Simulation summary

MACE-MPA-0 (machine-learned potential) gives Hg3WN4 in I-42m (+1% uniaxial strain along [001]) a strain energy of 0.264 meV atom⁻¹ and a uniaxial tensile stress (negative in compression) of 0.498 GPa.